* TiVSi4 (space group C2/m), neutral Ti vacancy defect, supercell size: 36 atoms, reference: pure elements: LDA (remark: doubtful: it includes the strain energy of another functional's geometry) defect formation energy 2.45 eV
* Ca2Pt4ZnSi3 (space group P-4m2), neutral Pt vacancy defect (site 1 of 3), supercell size: 40 atoms, reference: pure elements: HSE (remark: doubtful: it includes the strain energy of another functional's geometry) defect formation energy 1.85 eV